Calculated properties

bare (001) surface of monoclinic HfO2, N atom (in C10H30N5Ta; bonded to 2 C and Ta; one of 3 alike) of reacted Ta(NMe2)5 (split into C8H24N4Ta (on Hf and O) and C2H6N (on Hf)), adsorption density 0.95 nm⁻²
functional: r²SCAN ΔSCF on r²SCAN+rVV10 geometries
remark: not checked against measurements; the surface is metastable, as it has a lower form; includes a rearrangement of the slab; other products may be lower
shift of the N 1s binding energy relative to N bonded to 2 C and Ta in gaseous Ta(NMe2)5, mean over 5 alike atoms: 0.49 eV
initial state contribution to the N 1s XPS shift relative to N bonded to 2 C and Ta in Ta(NMe2)5 vapour, mean of 5 such atoms: 1.55 eV
screening contribution to the N 1s binding-energy shift relative to N bonded to 2 C and Ta in pentakis(dimethylamido)tantalum vapour, averaged over 5 such atoms: -1.06 eV